PBEsol run on orthorhombic Hf2TiZrO8 in Amm2 finished: average distance from Ti to its 8 nearest neighbors = 2.150 Å